Computed values

Formula & System & Functional & Remark & Kinetic energy retained by the reflected bromine [eV] & Retained energy fraction of reflected Br [%] \\
\hline
bare monoclinic HfO2(-111) & one impact of a neutral 25 eV Br atom, incident along the normal, aimed at a point 0.1 Å from the highest Hf atom, on a line that passes 1.69 Å from O at the top and 0.10 Å from Hf 0.9 Å below the top, slab at 0 K & PBEsol molecular dynamics & not checked against measurements; one trajectory, not a mean & 3.40 & 13.6 \\